First-principles data

Crystal; Method; Remark; Theoretical Tauc gap [eV]; Refractive index at a wavelength of 633 nm
Si20.5Sr11.5Al9O45.5N13.6 glass; r2SCAN with HSE06's shift; a learned potential made the glass; 5.234; 1.699
amorphous Ti64Si36 oxide; r2SCAN with HSE06's shift; a learned potential made the glass; 4.271; 2.016